We ran r2SCAN meta-GGA on the Sb_Cd defect in a sheet of cadmium dichloride (8.33% Sb) and found that its net spin moment of the cell is 1 μB and its largest spin moment on one atom is 0.378 μB.